Calculated properties

Within r2SCAN, Hg₂AgAsO₄ (Pbam) is found to have an average Bader volume per Ag atom of 19.7 Å^3, an average Bader volume per Hg atom of 22.9 Å^3, an average Bader volume per As atom of 7.9 Å^3 and an average Bader volume per O atom of 14.9 Å^3. Within r2SCAN, Ga₂AgPtSr (P4/nmm) is found to have an absorption cross section per particle volume (C_abs/V) for a small sphere immersed in water, 400 to 700 nm of 27 μm²/μm³ and an absorption cross section per particle volume (C_abs/V) for a small sphere immersed in water, 700 to 1350 nm of 5.0 μm²/μm³.